formula; symmetry; system; method; percentage ratio of third-order to harmonic forces under classical thermal sampling; four-phonon share of heat-carrying phonon scattering in per cent; percent of lattice heat conduction due to interband phonon tunneling
Ca2LiSiN3; P2_1/c; absolute temperature 600 K; DFT (r2SCAN); 20; 15; 39
Pt2TlSe3; P-3m1; absolute temperature 600 K; DFT (r2SCAN); 24; 20; 10
gallium monoxide (GaO); P4_12_12; absolute temperature 600 K; DFT (r2SCAN); 22; 22; 13
IrNi2ZnO6; R3; absolute temperature 300 K; r2SCAN+U; 15; 12; 3